- BaSn(BO3)2 in R-3: HSE06 volume 13 Å³ per atom
- Sc3ZrN (0001) surface in #166: r2SCAN work function 3.8 eV
- CuBF4 in I-4: HSE06 volume 16 Å³ per atom
- Ho3CoI3 in #11: r2SCAN volume 31 Å³ per atom
- Ni4O2(OH)3F in #10: r2SCAN+U bulk modulus 99 GPa
- La2Cu2Ti3O10 in Cmce, (100) surface: r2SCAN ionization energy 5.3 eV
- LaMgNTe in R3m: HSE06+D3 magnetic moment 0.0 μB per atom
- Zn4N2ClF in I-42m: r2SCAN+rVV10 bulk modulus 95 GPa
- MoSi2O7 in #66: r2SCAN+U formation energy -2.6 eV per atom
- SrCaBN2I in #160: r2SCAN magnetic moment 0.0 μB per atom
- Ba3V6O17(O2) in #1, neutral vanadium vacancy, at the V-rich extreme: r2SCAN formation energy 9.3 eV
- VO in #221: r2SCAN density 5.62 g/cm³, cohesive energy 5.95 eV/atom, states at Fermi level 0.488 per eV per atom; vs observed: VO (Fm-3m): cohesive energy = 1195 kJ/mol (heats of formation); VO (cubic, defect NaCl type, Fm-3m): density = 5.76 g/cm³